DFT results

DFT-PBEsol run on ordered Zr0.75Ti0.25PtSi (Pm, #6), +2% biaxial strain in the (001) plane finished: calculated band gap = 0.00 eV
DFT-PBEsol run on TlScF4 (P4/mmm), +3% uniaxial strain along [001] (remark: without LO-TO splitting) finished: top optical phonon = 517 cm⁻¹
DFT (LDA) run on AlIn2Sb3 (I-4m2, #119) finished: elastic constant C33 = 71.43 GPa, elastic constant C44 = 32.13 GPa, Poisson's ratio (Hill average) = 0.286, Vickers hardness (empirical estimate) = 3.770 GPa, longitudinal speed of sound in a polycrystal = 3.942 km/s, transverse speed of sound in a polycrystal = 2.159 km/s
SevenNet-l3i5 (machine-learned potential) run on Co2RhIr (P3m1, #156) finished: shear modulus (Hill average) = 101.0 GPa, Young's modulus (Hill average) = 269.8 GPa, elastic constant C11 = 401.1 GPa, elastic constant C12 = 224.7 GPa, elastic constant C13 = 185.7 GPa, elastic constant C33 = 480.2 GPa
DFT-r2SCAN run on WSTe, 2D sheet (remark: doubtful) finished: ionization potential = 5.94 eV
DFT-PBE run on In2CuAgSe4 (Aem2, #39) finished: energy of formation = -0.40 eV per atom
DFT-PBEsol run on Zr2Hf3C4N (Cm, #8), -2% biaxial strain in the (100) plane finished: density of states within about 0.2 eV of the Fermi level = 0.165 states/eV per atom, mean in-plane stress, positive in tension = -12.24 GPa
DFT (LDA) run on CuCo (P2/m, #10) finished: density of states within about 0.2 eV of the Fermi level = 1.010 states/eV per atom, spin polarisation near the Fermi level = -63.97 %, largest spin moment on one atom = 1.576 μB